DFT results

We ran r2SCAN meta-GGA on triclinic SrCuS2O8 in P-1 (at 300 K) and found that its ω at 50% κph accumulation is 62 cm-1 and its ω at 90% κph accumulation is 204 cm-1.

When tetragonal BiSr2Ba2SbO in I4mm (at 300 K) is calculated with r2SCAN+rVV10, the ω at 50% κph accumulation is 34 cm-1 and the ω at 90% κph accumulation is 140 cm-1.

We ran r2SCAN+U on rhombohedral Cr2NiBaO8 in R-3 (at 600 K) and found that its ω at 50% κph accumulation is 52 cm-1 and its ω at 90% κph accumulation is 210 cm-1.

When 8H-MnBaO3 in P63/mmc (at 600 K) is calculated with r2SCAN+U, the ω at 50% κph accumulation is 65 cm-1 and the ω at 90% κph accumulation is 360 cm-1.

We ran r2SCAN meta-GGA on monoclinic ZrPN3 in C2/c (at 300 K) and found that its ω at 50% κph accumulation is 74 cm-1 and its ω at 90% κph accumulation is 290 cm-1.

When Ca8Bi3Sb3 in C2 (at 300 K) is calculated with r2SCAN+rVV10, the ω at 50% κph accumulation is 30 cm-1 and the ω at 90% κph accumulation is 71 cm-1.

We ran r2SCAN meta-GGA on monoclinic Cu3PSe3S in Cm (at 300 K) and found that its ω at 50% κph accumulation is 30 cm-1 and its ω at 90% κph accumulation is 60 cm-1.

When orthorhombic CeSI in Pbca (at 600 K) is calculated with r2SCAN+rVV10, the ω at 50% κph accumulation is 38 cm-1 and the ω at 90% κph accumulation is 204 cm-1.